Q: What does r²SCAN give for a (11-20) slab of wurtzite silver bromide (t_film = 13.1 Å)?
A: The E_vac − E_VBM is 6.42 eV.
In the lab, AgBr (Fm-3m) shows an ionisation energy of 6 eV (photoemission threshold).

Q: What does PBE+D3 give for a (010) slab of GeSi2N4 (space group P21/m) (t_film = 7.4 Å)?
A: The E_vac − E_VBM is 5.70 eV.

Task: estimate the WC result for a (100) slab of SrPbHf2O6 (space group I-42m) (t_film = 11.4 Å).
Answer: E_vac − E_VBM 5.58 eV

Task: estimate the PBE+D3(BJ) result for a (110) film of LiZnP (about 14 Å thick, with Cu for the outermost Li).
Answer: E_vac − E_VBM 4.83 eV

Q: What does PBE give for a (11-20) slab of CdHgZn3S5 (space group R3m) (t_film = 7.8 Å)?
A: The E_vac − E_VBM is 5.98 eV.

Q: What does PBEsol give for a (100) slab of ordered In0.5Al0.5P (space group P-4m2) (t_film = 10.0 Å)?
A: The E_vac − E_VBM is 5.34 eV.

Q: What does r²SCAN give for a (110) slab of rutile tin dioxide (space group P42/mnm) (t_film = 6.8 Å)?
A: The E_vac − E_VBM is 8.08 eV.
In the lab, SnO2 (P42/mnm) shows an ionisation energy of 7.9 eV (valence band maximum relative to vacuum).

Task: estimate the HSEsol result for a two-dimensional (2D) nanosheet of 3R-MoSSe (space group R3m) (2-layer stack) (remark: doubtful).
Answer: E_vac − E_VBM 6.22 eV